At the LAK on r2SCAN geometries level, an O atom (bonded to 1 In, 1 Ga and 2 Zn; to 1 In, 2 Ga and 1 Zn without the defect; 2.25 Å from the defect) at an O vacancy (charge 0; the missing O was bonded to 1 In, 1 Ga and 2 Zn; nearest metals Ga at 1.7 Å, Zn at 1.8 Å, Zn at 2.3 Å, In at 2.4 Å and Zn at 3.2 Å) in amorphous InGaZnO4 (remark: such values missed their lab check; a learned potential made the glass) shows a NQCC C_Q for ¹⁷O of 3.20 MHz.